formula & symmetry & system & theory & remark & result \\
\hline
YTc$_{2}$Si$_{2}$ & I4/mmm & - & r2SCAN+rVV10 & the magnetic order is undecided & largest atomic moment 0.17 μB; magnetisation 0.06 T; size of the spin polarisation at Fermi level 22 %; lead of parallel spins over the best other order 0.0 meV per magnetic atom \\
Mg$_{2}$FeIrO$_{6}$ & R3 & - & DFT-r2SCAN & - & bulk modulus 174 GPa \\
CuZnAuSiTe$_{4}$ & I-4 & temperature: 300, bands: hse06, carriers: electrons, doping: 19 & AMSET without the carriers' screening of phonons (r2SCAN's bands fitted to HSE06's, with spin-orbit coupling) & - & mobility of electrons at 300 K by AMSET 1036 cm²/(V s); mobility of electrons at 300 K by AMSET along the second-best axis 1036 cm²/(V s); share of polar phonons in the pure crystal's scattering of electrons at 300 K 93 %; rate at which polar phonons scatter electrons in the pure crystal at 300 K 11.4 per ps; mobility with 10¹⁹ electrons per cm³ at 300 K by AMSET 331 cm²/(V s); conductivity with 10¹⁹ electrons per cm³ at 300 K by AMSET 531 S/cm \\
ordered PtHg$_{0.25}$Zn$_{0.75}$ & P4/mmm & - & DFT-r2SCAN & - & phonon-limited resistivity at 300 K 4.1 μΩ cm \\
(102) Ba$_{4}$La$_{4}$AlTi$_{7}$O$_{21}$N$_{3}$ surface & P1 & - & DFT-r2SCAN & - & surface energy 1.12 J/m² \\
Ag$_{3}$AuGa$_{4}$Te$_{8}$ & P222$_{1}$ & - & r2SCAN+rVV10 & - & shear modulus 18 GPa; Young's modulus 49 GPa \\
CsPdTe & Pnma & - & DFT-PBEsol & - & shear modulus 6 GPa; Young's modulus 15 GPa \\
CuAu$_{2}$TaTe$_{2}$Se$_{2}$ & Cmm2 & temperature: 300 & Boltzmann equation in PET-MAD, on a structure that the potential relaxed and DFT didn't & - & share of the lattice thermal conductivity that is tunnelling between modes at 300 K by the Boltzmann equation in a learned potential 3.42 %; share of the heat-carrying phonons' scattering that is by four-phonon collisions at 300 K by the Boltzmann equation in a learned potential 17.5 %; free path beyond which half of the heat is carried at 300 K by the Boltzmann equation in a learned potential 90.5 nm; lattice thermal conductivity along a at 300 K by the Boltzmann equation in a learned potential 1.67 W/(m K); lattice thermal conductivity along b at 300 K by the Boltzmann equation in a learned potential 1.55 W/(m K); lattice thermal conductivity along c at 300 K by the Boltzmann equation in a learned potential 1.46 W/(m K) \\
Si$_{2}$P$_{2}$O & P-3m1 & - & r2SCAN+rVV10 & - & formation energy -0.96 eV per atom \\
(211) ScGa$_{3}$H surface & Pm-3m & - & DFT-r2SCAN & - & surface energy 0.51 J/m² \\
MoO$_{3}$ & R-3c & gap: G0W0, wavelength: 248, period: 100, width: 30, height: 150 & Meep, on r2SCAN with the gap of G0W0 from r2SCAN & - & wire-grid extinction ratio at 248 nm 23.1 dB; wire-grid transmittance at 248 nm 46 % \\
(110) Au$_{2}$SnS$_{2}$ surface & P2$_{1}$/c & - & DFT-r2SCAN & perhaps lowered by a distortion & surface energy 0.15 J/m² \\
(112) WRu surface & P4/mmm & - & DFT-r2SCAN & - & surface energy 2.90 J/m² \\
Al$_{7}$Te$_{10}$ & R32 & - & r2SCAN+rVV10 & - & volume 32.1 Å³ per atom \\
Li$_{2}$PdSc$_{4}$Si$_{8}$O$_{24}$ & P-1 & - & DFT-r2SCAN & - & bulk modulus 83 GPa \\
V4N3 & I4/mmm & (001) surface & DFT-r2SCAN & - & surface energy 1.72 J/m² \\
ordered Zr$_{0.5}$Ti$_{0.5}$C & R-3m & - & DFT-r2SCAN & - & volume 11.6 Å³ per atom \\
ordered Cs$_{1.5}$Rb$_{0.5}$HfO$_{3}$ & Ama2 & - & DFT-r2SCAN & - & density 6.18 g/cm³; energy above competing phases 4 meV/atom; cohesive energy 5.41 eV/atom \\
GaAlSb2 & I-42d & carriers: electrons & a model fitted to full electron-phonon transport (PBEsol, on bands fitted to HSE06's, with spin-orbit coupling) & not converged & peak power factor with electrons 75 μW/(cm K²) \\
ordered AgCd$_{0.75}$Zn$_{0.25}$ & P4/mmm & - & r2SCAN, from the Fermi surface & - & mean plasma frequency 8.55 eV \\
In$_{2}$Si$_{2}$O$_{7}$ & Fd-3m & wavelength: 248, thickness: 2000, diameter: 80, bias: 5, gap: HSE06, bands: semilocal & HSE06, with r2SCAN's spin-orbit correction & - & computed band gap in the photodiode 3.71 eV \\
BaSrCu4O8 & Cmmm & temperature: 300 & Boltzmann equation in r2SCAN & - & mean lattice thermal conductivity at 300 K by the Boltzmann equation in r2SCAN 11.55 W/(m K); lattice thermal conductivity in r2SCAN at 300 K in the worst direction 3.04 W/(m K); ratio of the lattice thermal conductivity in r2SCAN at 300 K in the best direction to that in the worst 8.9; mean width of the phonons, as a share of their frequency, in r2SCAN at 300 K 1.6 %; share of the lattice thermal conductivity that is tunnelling between modes at 300 K by the Boltzmann equation in r2SCAN 3.86 % \\
ScS2 & P-1 & temperature: 300 & Boltzmann equation in PET-MAD, on a structure that the potential relaxed and DFT didn't & - & mean lattice thermal conductivity at 300 K by the Boltzmann equation in a learned potential 4.19 W/(m K); lattice thermal conductivity in its best direction at 300 K by the Boltzmann equation in a learned potential 5.40 W/(m K); lattice thermal conductivity in its worst direction at 300 K by the Boltzmann equation in a learned potential 3.19 W/(m K); ratio of the best direction's lattice thermal conductivity to the worst's at 300 K by the Boltzmann equation in a learned potential 1.69; mean lattice thermal conductivity with one isotope of each element at 300 K by the Boltzmann equation in a learned potential 4.20 W/(m K); mean width of the phonons, as a share of their frequency, at 300 K by the Boltzmann equation in a learned potential 2.03 % \\
BeB2C2 & Pmmn & - & time-dependent r2SCAN & - & main peak of electron energy loss by TDDFT 25.2 eV \\